bare CoSi2(111), ending in a Si-Co-Si trilayer, surface Si atom (bonded to 3 Co and 2 Si, and to N of the adsorbate; 0.1 Å above the adsorbate-free surface's top heavy atom; one of 3 alike) beside intact adsorbed HfCp(NMe2)3, coverage 0.91 per nm² by r2SCAN+rVV10 (remark: partly dissociated, with a bond stretched by over 18%) => d_min(Si–Co) 2.26 Å, distance from Si to its farthest bonded Co neighbor 2.28 Å, shortest Si-Si bond distance 2.59 Å, longest Si–Si bond length 2.60 Å, d(Si–N_ads) 1.87 Å